Na2Sr2ZnHgBi2 (space group P-4m2, #115), periodic 1/1 multilayer; DFT (PBEsol); ΔHf: -0.51 eV atom⁻¹
ErIrSi3 (space group I4mm, #107); DFT (PBEsol); ΔHf: -0.84 eV atom⁻¹
Sr2Mg4CuAu (space group Amm2, #38), periodic 1/1 multilayer; PET-MAD-S 1.6 (machine-learned potential); ΔHf: -0.30 eV atom⁻¹
TaTiIr10 (space group Pmma, #51), periodic 2/2 multilayer; SevenNet-0 (machine-learned potential); ΔHf: -0.46 eV atom⁻¹